Calculated properties

- pair of neutral B and Rb atoms in vacuum, lowest electronic state found, relative to the separated-atom limit: scalar-relativistic CCSD(T) (remark: not checked against measurements) energy relative to the separated atoms at R = 0.9 Å 70.66 eV, energy relative to the separated atoms at R = 1 Å 46.02 eV, energy relative to the separated atoms at R = 1.1 Å 30.16 eV, energy relative to the separated atoms at R = 1.2 Å 20.06 eV, energy relative to the separated atoms at R = 1.3 Å 13.63 eV, energy relative to the separated atoms at R = 1.4 Å 9.486 eV
- amorphous InGaZnO4 cooled from the melt at 270 K/ps, O atom (bonded to 2 In and 2 Zn; 2.97 Å from the defect) at an O vacancy holding one H (charge +1; as H on metal; the missing O was bonded to 1 In and 2 Zn; nearest metals Zn at 1.8 Å, In at 2.2 Å, Zn at 2.3 Å, In at 2.8 Å and Ga at 3.1 Å): LAK on r²SCAN geometries (remark: such values missed their lab check; a learned potential made the glass; includes a lasting rearrangement of the glass) ¹⁷O quadrupolar coupling constant C_Q 1.84 MHz
- Cu(111) (clean surface), reaction Hf(NEtMe)4 → C12H31HfN4* + H* (by C-H scission; Hf(NEtMe)4 = tetrakis(ethylmethylamido)hafnium) at a full inhibitor layer of ethanol (bound by EtOH → C2H5O* + ½ H2; 4.7 per nm²), less one molecule per cell,, 1.48 nm² periodic slab model: r²SCAN+rVV10 (remark: not checked against measurements) transition-state level, with the zero of energy at the separated reactants 0.25 eV, ETS − EIS, with the adsorbed state as initial state (IS) 1.21 eV, change in transition-state energy on inhibition, inhibited minus uninhibited, most favourable site on each surface 1.58 eV
- an isolated pair of neutral P and Ta atoms, lowest electronic state found, the interaction energy over the bare nuclei's repulsion: scalar-relativistic r²SCAN (remark: not checked against measurements; lacks spin-orbit coupling, which matters here) screening function φ(0.9 Å) 0.0109, screening function φ(1 Å) 0.00762, screening function φ(1.1 Å) 0.00529, screening function φ(1.2 Å) 0.00365, screening function φ(1.3 Å) 0.00247, screening function φ(1.4 Å) 0.00163
- YF3(010), ligand transfer F* + Hacac → acac* + HF, which hands acac to a top Y atom (originally bonded to 8 F), 1.66 nm² cell: transition-state theory on RPBE//r²SCAN+rVV10 (remark: r2SCAN+rVV10 missed its lab check on barriers; the products lie above the transition state) base-10 logarithm of the forward rate per unoccupied site in s⁻¹, from the gas at 1 Torr, 250 °C -6.8, base-10 logarithm of the forward rate per unoccupied site in s⁻¹, from the gas at 1 Torr, 350 °C -5.8
- reaction RuCp2* + O* → Ru(cyclo[CCHCHCHCH])(Cp)* + OH* on Ru(10-11): r²SCAN+rVV10//rev-vdW-DF2 (remark: the same calculation in rev-vdW-DF2 missed its lab check) Ea relative to separately adsorbed reactants 1.08 eV
- BaNi2Ge2 (I4/mmm), r2SCAN-optimized geometry: PBEsol + Boltzmann transport with a constant mean free path (remark: the same calculation in r2SCAN missed its lab check; so anisotropic that a polycrystal's value can lie far from the mean) apparent charge-carrier density from the modulus of the mean Hall constant at 295 K 19.0 ×10²² cm⁻³, 295 K Hall mobility per nm of MFP 0.251 cm²/(V s)
- single B dopant replacing a host atom 2.1 Å under the Mo(110) surface: RPBE on rescaled rev-vdW-DF2 geometries (remark: the same calculation in rev-vdW-DF2 missed its lab check on pure metals) substitutional impurity formation energy (μ_B set by gaseous BH3 minus 3/2 H2, μ_Mo by bulk solid Mo) 0.94 eV, segregation energy ΔE_seg referenced to a like site 4.4 Å beneath the surface (negative values favour this site) -0.11 eV
- gaseous C3H6, name: propene: binary-encounter-Bethe (BEB) theory on Hartree-Fock orbitals with an ωB97M-V threshold (remark: not checked against measurements) electron ionization (EI) cross-section peak energy 74 eV
- amorphous HfO2, one Ne atom, at one cell's bottleneck, centred 1.31 Å from the nearest atom of the undisturbed glass, closest contact Ne to O 2.22 Å: PBE0-D3(BJ) on r²SCAN+rVV10 geometries (remark: not checked against measurements; a learned potential made the glass; bonds of the glass change; the gas only turns or shifts at the saddle; a lower path may be missing) energy barrier for permeation from the gas phase to the highest saddle point on the most favourable path through the glass 3.06 eV, diffusion barrier (highest point on the lowest-barrier path through the glass, relative to the lowest-energy site) 1.91 eV
- cyclo[CCCHCHCH] adsorbed on Si-terminated C49-TiSi2(021) (axes a < c < b): optB88-vdW//rev-vdW-DF2 (remark: the same calculation in rev-vdW-DF2 missed its lab check) energy of formation from CH4(g) and H2(g) 5.53 eV
- aluminium nitride (AlN), Sc_Al defect, optimal growth conditions for doping, Sc at -1.31 eV and Al at -0.21 eV on a chemical-potential scale where the pure elements are 0: r²SCAN with HSE06 band edges (remark: not checked against measurements) formation energy in the 0 charge state with the Fermi level at the valence band maximum 1.25 eV, formation energy in the -1 charge state with the Fermi level at the valence band maximum 6.99 eV, formation energy in the -2 charge state with the Fermi level at the valence band maximum 13.35 eV, formation energy with the Fermi level at midgap 1.25 eV
- amorphous Al2O3 with 7.2×10¹⁴ OH/cm², reaction Mo(CO)6 → Mo(CO)5* + CO at a full inhibitor layer of HCOOH (bound by HCOOH + OH* → CHO2* + H2O; 4.5 per nm²), 1.11 nm² periodic slab model: ωB97M-V//r²SCAN+rVV10 (remark: not checked against measurements; one patch of a glass that a learned potential made; the slab has a lower form) reaction energy from the separated reactants to the adsorbed products 1.09 eV, E(separated products) − E(separated reactants) 1.27 eV
- amorphous indium gallium oxide with an atomic In:Ga ratio of 3:1, O atom (bonded to 4 In at 2.08 to 2.23 Å), non-defective cell, melt-quench realization 3: LAK on r²SCAN geometries (remark: such values missed their lab check; a learned potential made the glass) ¹⁷O quadrupolar coupling constant C_Q -2.16 MHz
- a-Si3N4 surface bearing 4.3 NH2 groups and 4.3 NH groups per nm², reaction [C2H4S2]H* + MoCl5 → [C2H4S2]MoCl4* + HCl at a full inhibitor layer of 1,2-ethanedithiol (bound by ethanedithiol + NH2* → C2H5S2* + NH3; 3.4 per nm²), 1.16 nm² periodic slab model: HSE06-D3(BJ)//r²SCAN+rVV10 (remark: not checked against measurements; its edge-sharing tetrahedra may be unusually reactive; one patch of a glass that a learned potential made; the reference layer relaxed to a lower form; the slab has a lower form) transition-state level, with the zero of energy at the separated reactants -0.40 eV, ETS − EIS, with the adsorbed state as initial state (IS) 0.80 eV, reaction energy from the separated reactants to the adsorbed products -1.14 eV, E(separated products) − E(separated reactants) -0.71 eV
- reaction CH3CHC(a) → CH2CHC(a) + H(a) on Al-terminated γ-TiAl(110): harmonic transition-state theory on rev-vdW-DF2 (remark: this method missed its lab check on barriers) log10 kf(200 °C) in s⁻¹ 2.0, log10 kf(300 °C) in s⁻¹ 3.9, log10 kf(400 °C) in s⁻¹ 5.3, log10 of the reverse rate coefficient in s⁻¹ per surface site at 300 °C, for unit coverages of the reacting species 3.1